DFT results

compound  system  theory  mean atomic charge of Ti from Bader analysis [e]  mean atomic charge of Zr from Bader analysis [e]  mean atomic charge of O from Bader analysis [e]
polar orthorhombic ZrO2 (space group 29) with a cation-site Ti fraction of 12.5%  coherent with the (001) plane of the polar phase at +2% biaxial strain, in its own most stable orientation, one SQS supercell (Zr28Ti4O64)  r2SCAN+rVV10  2.36  2.69  -1.32